Simulation summary

compound	method	remark	reaction threshold energy from thermochemistry at 0 K [eV]
gas-phase dissociative electron attachment e⁻ + MnCp(CO)(N2) → MnCp(N2)⁻ (as loosely held pieces) + CO	PBE0-D3(BJ)//ωB97X-D3(BJ)	not checked against measurements; a ground state's spin is unsure	0.41